DFT results

Sr2YSbO6 (space group C2/m) / DFT-HSE06 / effective mass of electrons 0.40 m_0
Y4GaN5 (space group Immm, orthorhombic) / SevenNet-0 (machine-learned potential) / bulk modulus 154 GPa
CsCdBiBr6 (space group P312, trigonal) / SOGGA / E_f -1.16 eV per atom
yttrium orthoniobate (YNbO4) (space group I4_1/amd, tetragonal) / DFT-PBEsol / single-crystal elastic constant C13 85.16 GPa / single-crystal elastic constant C33 269.2 GPa / single-crystal elastic constant C44 30.47 GPa / Poisson's ratio (Hill) 0.358 / longitudinal acoustic velocity (polycrystalline average) 6.360 km/s / speed of sound (shear waves, polycrystal) 2.995 km/s
CuCoS2 (space group P2_1/m, monoclinic) / r²SCAN+rVV10 / computed electronic band gap 0.50 eV
Mg2Pb3S5 (space group R-3m) / rev-vdW-DF2 / E_f -0.98 eV per atom
MoRhPt (space group I4mm) / rSCAN (remark: doubtful: it includes the strain energy of another functional's geometry) / E_f -0.26 eV per atom
Cu2Zn3 (space group R-3m, rhombohedral) / DFT-PBEsol (remark: without LO-TO splitting) / ω_max(Γ) 207 1/cm
Sr2CdCl6 (space group P-31m, trigonal), P = 1.5 GPa / PET-OMat-S+D3(BJ) (machine-learned potential) / cell volume per atom 27.4 Å³/atom
Al3B2P3N2 (space group R3m, rhombohedral) / MACE-MPA-0 (machine-learned potential) / cell volume per atom 12.9 Å³/atom
Zr3STe5 (space group P3m1) / rVV10 / single-crystal elastic constant C33 40.76 GPa / single-crystal elastic constant C44 12.75 GPa / Poisson's ratio (Hill) 0.247
PdPb2 (space group I4/mcm, tetragonal), in the PdIn2 lattice / DFT-r2SCAN / average nearest-neighbor distance 2.846 Å / mean distance between the lead site and the 15 closest atoms 3.275 Å